* Ru9Pt [P-6m2]: PBE density of states within about 0.2 eV of the Fermi energy 0.874 states/eV per atom
* Mo4S3Se4Te [P3m1, trigonal]: LDA electron band mass 0.58 m_0
* zinc tin nitride [Cm, monoclinic]: HSE06 (remark: doubtful: it includes the strain energy of another functional's geometry) total energy with respect to the Pna21-ordered phase 128.9 meV atom⁻¹
* β-lithium antimonide: MACE-MPA-0 (machine-learned potential) lowest q = 0 optical phonon frequency ν_opt (minus sign if imaginary) 154.7 cm^-1
* stannous oxide [R-3m, rhombohedral], constrained to the NiO lattice: PBE average nearest-neighbor distance 2.096 Å, mean bond length between the Sn site and its 6 nearest neighbours 2.096 Å
* In3Ga2AlSb6 [Cm], +0.75% biaxial strain in the (001) plane: MACE-MPA-0+D3(BJ) (machine-learned potential) V/N 32 A^3/atom
* stannic oxide [P3_221, trigonal], pressure: 8 GPa: PBE lattice parameter along the a axis 4.886 Å, c-axis lattice parameter 5.804 Å, mass per unit volume 6.256 g/cm3, average nearest-neighbor distance 1.962 Å, smallest first-neighbour distance of oxygen 1.962 Å, largest O–ligand distance in the first coordination shell 1.991 Å; vs lab value: SnO2 (cassiterite, P42/mnm) at ambient pressure: density 6.992 g/cm³ (X-ray density)
* Ga2AsSb [Pmn21]: PBEsol (remark: without LO-TO splitting) ω_max(Γ) 254 cm^-1
* TiNbAlC [P-6m2, hexagonal], biaxially strained by -1% in the (0001) plane: PBE density of states within about 0.2 eV of the Fermi energy 0.332 states/eV per atom
* MnP-type platinum monogermanide [Pnma, orthorhombic]: PBEsol density of states within about 0.2 eV of the Fermi energy 0.239 states/eV per atom
* In3AlN4 [P3m1, trigonal]: PBEsol lattice parameter along the a axis 3.419 Å, c-axis lattice parameter 11.17 Å, mass per unit volume 6.276 g/cm3, average nearest-neighbor distance 2.048 Å
* Hf3TiSSe7, 2D form, +2% in-plane biaxial strain: PBE ionization potential 5.8 eV